{"compound": "rhombohedral Ca₃Pd₈Pt", "space_group": "R-3m", "method": "r2SCAN", "palladium 4d occupation number per atom": 9.4, "palladium 4d band centre (filled states only, Fermi level at zero) [eV]": -2.64, "platinum 5d occupation number per atom": 9.2, "platinum 5d band centre (filled states only, Fermi level at zero) [eV]": -3.09}
{"compound": "tetragonal NiIr₃Zn₄", "space_group": "I4/mmm", "method": "r2SCAN", "color coordinate L*": 77, "colour parameter a*": 0.00, "CIELAB b* (+ yellow, − blue)": 2, "C*": 2}
{"compound": "NaMnBr2Cl", "space_group": "Cmcm", "method": "r2SCAN+U+rVV10", "m_h* (∥ a) [m_e]": 0.60}
{"compound": "tetragonal Ca₆Al₂N", "space_group": "I4/mmm", "method": "r2SCAN", "ω_p [eV]": 3.42, "r.m.s. Fermi speed [×10⁵ m/s]": 4.22, "resistivity–mean free path product (ρλ) [×10⁻¹⁶ Ω m²]": 20.3, "lowest Drude plasma frequency [eV]": 3.16, "Drude plasma energy (maximum over directions) [eV]": 3.54, "product of resistivity and electron mean free path along the most favourable axis [×10⁻¹⁶ Ω m²]": 18.6}
{"compound": "monoclinic KLiZnCl₄", "space_group": "P2₁/m", "method": "r2SCAN+rVV10", "modulus of the lithium nuclear quadrupole coupling e²Qq/h [MHz]": 0.032, "highest nuclear quadrupole resonance frequency of lithium [MHz]": 0.016, "electric field gradient V_zz at Zn [×10²¹ V/m²]": 3.24, "EFG asymmetry parameter η at the Zn site": 0.82, "modulus of the zinc nuclear quadrupole coupling e²Qq/h [MHz]": 9.54, "highest nuclear quadrupole resonance frequency of zinc [MHz]": 2.60}
{"compound": "tetragonal Y₂PdAu₃Ge₄", "space_group": "P-4m2", "method": "r2SCAN", "Re(ε) at 633 nm": -2.8, "imaginary part of the relative permittivity at 633 nm": 20}
{"compound": "tetragonal Cr₃B₂", "space_group": "P4/mbm", "method": "r2SCAN", "mean atomic volume [Å3/atom]": 8.9}
{"compound": "Hf6TiIn", "space_group": "P4/mmm", "method": "r2SCAN", "imaginary dielectric function ε_2 (interband only) at 0.5 eV": 90, "imaginary dielectric function ε_2 (interband only) at 0.75 eV": 51, "imaginary dielectric function ε_2 (interband only) at 1 eV": 48, "imaginary dielectric function ε_2 (interband only) at 1.25 eV": 40, "imaginary dielectric function ε_2 (interband only) at 1.5 eV": 32, "imaginary dielectric function ε_2 (interband only) at 2 eV": 21}
{"compound": "monoclinic Y₂Rh₂Al", "space_group": "C2/c", "method": "r2SCAN", "electric field gradient V_zz at Y [×10²¹ V/m²]": 6.16, "EFG asymmetry parameter η at the Y site": 0.99, "electric field gradient V_zz at Rh [×10²¹ V/m²]": -13.7, "EFG asymmetry parameter η at the Rh site": 0.77, "electric field gradient V_zz at Al [×10²¹ V/m²]": -2.24, "EFG asymmetry parameter η at the Al site": 0.32}
{"compound": "trigonal AsTe", "space_group": "P-3m1", "method": "r2SCAN+rVV10", "imaginary dielectric function ε_2 (interband only) at 3 eV": 12, "imaginary dielectric function ε_2 (interband only) at 5 eV": 2.7}
{"compound": "trigonal Ti₃MoGa₂C₂", "space_group": "P3m1", "method": "r2SCAN", "mean interband ε″ (800–2500 nm)": 32}
{"compound": "RbLi3Ta4O12", "space_group": "Im-3", "method": "r2SCAN + SOC", "valence-band spin splitting Δ_v [meV]": 0.00, "valence-band spin-splitting coefficient α [eV Å]": 0.00, "spin-orbit-induced spin splitting in the conduction band [meV]": 0.00, "k-linear conduction-band spin-splitting coefficient [eV Å]": 0.00}